Computed values

## interstitial H in amorphous Ga-Sn-O with an Ga/Sn atomic ratio of 1/1, q = -1, d(H–Sn) = 1.80 Å, 1.95 Å, d_min(H···O) = 2.42 Å
r²SCAN results
remark: a learned potential made the glass; this method's wavenumbers just missed their lab check
maximum harmonic vibrational wavenumber of H: 1627 1/cm
Bader charge of the hydrogen atom: -0.43 e

## OH-terminated α-cristobalite SiO2(101) with 4.9 single Si-OH groups per nm², band of the C-C stretch of CH bonded to two C and Ru (the lower in wavenumber of 2 such; one mode per cell) at the reacting site after the step O-H* + RuCpEt(CO)2 → O-Ru(C5H5)(CO)2* + C2H6, A_cell = 1.6 nm²
PBEsol results
remark: such values missed their lab check in r2SCAN+rVV10; the product may have lower forms
wave number (harmonic): 1115 1/cm

## CH2CHCHCH2 adsorbed on Ir(100)
rev-vdW-DF2 results
ΔZPE_ads: 0.05 eV
net charge of the adsorbed species by Bader analysis: -0.10 e
adsorbate-induced work function change, one adsorbate per 1.19 nm²: -0.75 eV
highest-frequency harmonic mode of the adsorbate: 3052 1/cm

## MoF6(ads) → MoF5(ads) + F(ads) on Mo(110) at a CH3 precoverage of 3.6 nm⁻², lateral cell area: 1.12 nm²
optB88-vdW//rev-vdW-DF2 results
remark: the same calculation in rev-vdW-DF2 missed its lab check on clean surfaces' barriers; any barrier to entering the layer is left out; the saddle is mainly another motion than the bond's breaking; further bonds break past the saddle
energy of the activated complex relative to the reactant in the gas phase: -2.47 eV

## gaseous CuCl(NCMe)⁻, doublet, rearranged, anion of: (acetonitrile)chlorocopper
ωB97X-D3(BJ) results
interatomic distance d(Cu-Cl): 2.164 Å
interatomic distance d(Cu-N): 2.720 Å

## corundum (aluminum(III) oxide), technetium substitutional on aluminum, charge +3, spin 1/2, about C1 symmetry, nucleus: O with 1 Tc at 1.84 Å and 3 Al at 1.93 to 2.16 Å, 1.84 Å from the atom with the most spin
r2SCAN on HSE06 geometries results
remark: in a test radical the isotropic part was over 25% off the all-electron value
¹⁷O isotropic hyperfine coupling constant: -8.54 MHz
anisotropic part b of the ¹⁷O hyperfine interaction (A∥ = a_iso + 2b): -15.0 MHz

## SiH3Cl* → SiH3* + Cl* step on Si-terminated t-WSi2(112) at a N(CH3)2 precoverage of 4.0 nm⁻², lateral cell area: 1.24 nm²
r2SCAN+rVV10//rev-vdW-DF2 results
remark: the same calculation in rev-vdW-DF2 missed its lab check on clean surfaces' barriers; the barrier may be too high, as the path starts above the reactants' lowest state
activation barrier relative to the adsorbed reactant: 1.39 eV
reverse reaction barrier with respect to separately adsorbed products: 2.28 eV
energy of the activated complex relative to the reactant in the gas phase: 1.06 eV
TS energy shift, covered minus clean surface, gas-referenced: 1.09 eV

## C transport along the coincidence interface of Cu(111) with Ru(0001), coincidence lattice with 13:12 surface cells, θ = 16.1°, ε(Ru) = -2.7%, -2.7%
PBEsol results
remark: the same calculation in r2SCAN missed its lab check; an idealized interface; metastable, as the host can rebuild around the defect
energy of substitutional C relative to the lowest-energy C configuration there: 1.05 eV

## cyclo[CH2CH2CH2CH2CH]* → cyclo[CH2CH2CH2CHCH]* + H* on Al/Ru-terminated RuAl(110)
rev-vdW-DF2 results
carbon-hydrogen distance in the activated complex (bond being broken): 1.51 Å
magnitude of the imaginary frequency at the transition state in the rigid-slab approximation: 749 1/cm
net atomic Bader charges summed over the adsorbate in the transition state: -0.34 e
ΔE_ZPE‡ for the forward reaction: -0.09 eV

## Si(110), with one H on each top Si atom, ordered monolayer of the alkene C14H28 (Si-H* + R-CH=CH2 → Si-CH2CH2R*, R = dodecyl), 4.79 molecules per nm², 2 per cell
rev-vdW-DF2 results
remark: not checked against measurements
ΔE_rxn per molecule (vs uncoated surface + gas, negative if favourable): -2.27 eV
reaction energy per unit area relative to the uncoated surface and gas-phase molecules (negative = favorable): -10.9 eV/nm²

## amorphous indium-gallium oxide (1:2 In:Ga), mean spectrum of 8 random O atoms, no defects, quench #8, broadening = 1 eV, energy calibrated to expt. ZnO peak
r2SCAN with half a core hole results
remark: such values missed their lab check; a learned potential made the glass
X-ray absorption onset E_onset at the O K edge (0.25 Mb criterion): 532.49 eV
O K-edge XAS intensity-weighted average energy (IWAE, 528–548 eV): 539.16 eV
photon energy at the only peak of the oxygen K-edge X-ray absorption spectrum: 537.3 eV

## clean Si0.5Ge0.5(001)-2×1, band of the bend of SiH bonded to two Ge and Si (the higher in wavenumber of 2 such; one mode per cell) at the reacting site after the step BH3(g) → BH2* + H* (at the two atoms of one dimer (bare Si and bare Si)), 2.5 nm² cell
rev-vdW-DF2 results
remark: the product may have lower forms
wave number (harmonic): 586 1/cm